Computed values

[r2SCAN+rVV10] Ce-doped monoclinic ZrO₂ (P21/c) with 12.5% of cation sites substituted, stress-free, Zr₂₈Ce₄O₆₄ SQS supercell, one configuration: effective coordination number of Ce = 6.6, mean bond length of Ce = 2.257 Å, effective coordination number of Zr = 6.7, mean bond length of Zr = 2.145 Å, effective coordination number of O = 3.4, mean bond length of O = 2.158 Å
[binary-encounter-Bethe (BEB) theory on Hartree-Fock orbitals with an ωB97M-V threshold] gaseous AsEt, name: ethylarsenic (remark: not checked against measurements): peak total electron-impact ionization cross section = 9.90 Å², electron energy at the peak of the ionization cross section = 63 eV
[transition-state theory on HSE06-D3(BJ)//r2SCAN+rVV10] amorphous Si₃N₄ film surface with NH₂ and NH site densities of 4.3 and 4.3 nm⁻², respectively, reaction N-H* + HfCp(NMe2)3 → N-Hf(C5H5)(NMe2)2* + HNMe2 (HfCp(NMe2)3 = (cyclopentadienyl)tris(dimethylamido)hafnium) at a full inhibitor layer of butylamine (bound by BuNH2 → C4H11N*; 1.7 per nm²), less one molecule per cell,, in-plane cell area 1.16 nm², pressure of the gas 10 Pa (remark: not checked against measurements; a spectator ligand has slipped on or left its metal; its edge-sharing tetrahedra may be unusually reactive; one patch of a glass that a learned potential made; the slab has a lower form; with estimated vibrations): log10 of the net rate per site in s⁻¹, ignoring competing reactions (150 °C) = -1.7, log10 of the net rate per site in s⁻¹, ignoring competing reactions (250 °C) = -2.3, log10 of the net rate per site in s⁻¹, ignoring competing reactions (350 °C) = -2.7
[r2SCAN] In2O3 (Ia-3) with Ti on 3.12% of the In sites (9.5×10²⁰ cm⁻³), periodic array of neutral dopants, site beside 6 O, at the undoped r2SCAN lattice, site symmetry 2, no spin-orbit coupling (remark: not checked against measurements; another form is close in energy, and other methods may prefer it): number of free electrons per dopant = 1
[r2SCAN] InGaZnO4 (space group P2/m), Si on Ga's site next to Si on Ga's site, Ga and Zn ordered in rows, charge +2, Ci but nearly C2h symmetry, local vibrational mode: the 7th highest of 8: share of the mode's kinetic energy (on an O 1.66 Å from the defect's Si, the highest in share of 4 such) = 0.23, share of the mode's kinetic energy (on an O 1.66 Å from the defect's Si, the 2nd highest in share of 4 such) = 0.19, share of the mode's kinetic energy (on an O 1.66 Å from the defect's Si, the 3rd highest in share of 4 such) = 0.17, share of the mode's kinetic energy (on an O 1.66 Å from the defect's Si, the 4th highest in share of 4 such) = 0.14, share of the mode's kinetic energy (on one of the defect's two Si) = 0.07, share of the mode's kinetic energy (on the other of the defect's two Si) = 0.06
[ωB97M-V/SMD//B3LYP-D4] second transition state in the aqueous oxidation of the Si-Si bond of SiH(OSiH3)2-SiH3 (a cluster model of silicon's native oxide) by peracetic acid, 3 further explicit waters, etchant at 1 mol/L, multistep oxidation; at this point: Si-O forms, Si-Si breaks, O-O breaks and 2 H transfers: Si-Si Wiberg bond order (bond to the leaving group) = 0.72, intrinsic atomic orbital charge on the central Si = 1.30 e, intrinsic atomic orbital charge on the leaving Si = 0.31 e
[ωB97M-V//ωB97X-D3(BJ)] gaseous InH(OMe), name: hydrido(methoxo)indium (remark: not checked against measurements): vertical ionization energy = 7.95 eV, adiabatic ionization energy = 6.97 eV, vertical electron affinity = 1.37 eV, adiabatic electron affinity = 1.85 eV, anion vertical detachment energy = 2.17 eV
[CCSD(T)//ωB97X-D3(BJ)] gas-phase dissociative ionization e⁻ + InMeF2 → InF2 + CH3⁺ + 2 e⁻ (remark: not checked against measurements): thermochemical threshold energy at 0 K = 12.56 eV
[rev-vdW-DF2//r2SCAN+rVV10] bare silicon (001) wafer surface, 2×1 reconstructed, reaction InCl3(g) → InCl2* + Cl* (dissociative adsorption; the two halves go to neighbouring atoms of two dimers in one row) at whichever two nearby dimer atoms give the lowest path (bare Si and bare Si), slab model with a 2.36 nm² lateral cell (remark: r2SCAN+rVV10 missed its lab check on barriers; a barrierless path may exist; a higher saddle may lie on the way; a lower path may exist; a spin crossing wasn't calculated; a state with two lone dangling bonds may have a lower, spin-polarized form; other bonds change too; the path was followed in a higher electronic state; the saddle covers only a later part of the step; the saddle may be that of another motion): activation barrier (from the start of the path) = 0.02 eV, transition-state energy (relative to the separated reactants) = -2.95 eV
[r2SCAN+rVV10] bare Ru(0001), reaction C3H8ClSi* + H2O → SiMe3Cl + OH* at a full inhibitor layer of chlorotrimethylsilane (bound by SiMe3Cl → SiC3H8Cl* + ½ H2; 1.9 per nm²), 1.57 nm² cell (remark: this method missed its lab check on layers' densities and losses; some of the layer's molecules broke further as it was packed; the reference surface relaxed to a lower form; the surface rearranged as it relaxed): reaction energy (from the separated reactants to the adsorbed products) = -0.12 eV, reaction energy (from the separated reactants to the separated products) = 0.23 eV, reaction energy (from the separated reactants to the separated products, with the surface annealed) = -0.04 eV, desorption energy of the gaseous product = 0.35 eV
[PBE0-D3(BJ)/SMD//B3LYP-D4] the aqueous reaction SiF3(N(SiH3)2) + H2O2 → SiF3(OOH) + SiH3(NHSiH3), undissociated molecules at 1 mol/L in pure water, no explicit solvent (remark: checked against only a few measurements): Gibbs energy of reaction at 25 °C = 6.2 kJ/mol
[r2SCAN+rVV10//rev-vdW-DF2] the reaction Mo(Cp)* + H* → Mo* + CpH* on Mo(321) (remark: this method puts whole depositions too far uphill): reaction energy (each species adsorbed separately) = 1.02 eV
[B2GP-PLYP-D3(BJ)//ωB97X-D3(BJ)] the gas-phase dissociative ionization e⁻ + MoHF3 → MoHF2 + F⁺ + 2 e⁻ (remark: not checked against measurements): thermochemical threshold energy at 0 K = 22.57 eV
[ωB97M-V//ωB97X-D3(BJ)] gas-phase DEA pathway of Al(CF₃)Cl with AlCl⁻ as the ionic fragment and CF₃ as the neutral fragment (remark: not checked against measurements): thermochemical threshold energy at 0 K = 1.17 eV
[ωB97M-V/SMD//B3LYP-D4 with no outer waters] neutral complex [Zn(H₃SiO₄)₂(H₂O)₃] in water, trigonal bipyramidal, singlet, ligand bound by 2 O, protonated at O ×6; ligand, in any protonation state: silicate: lowest Wiberg bond order from Zn to the ligand's O = 0.16, highest Wiberg bond order from Zn to the ligand's O = 0.17, lowest Wiberg bond order from Zn to water = 0.10, highest Wiberg bond order from Zn to water = 0.12
[ωB97X-D3(BJ)] gaseous PhNO2, name: nitrobenzene: zero-point energy = 2.851 eV